We ran LAK on RbCdYBr5Cl (space group P1) (remark: doubtful: it includes the strain energy of another functional's geometry) and found that its E_mix (ref. RbCdYBr6 and RbCdYCl6, both P312) is -1.208 meV atom⁻¹.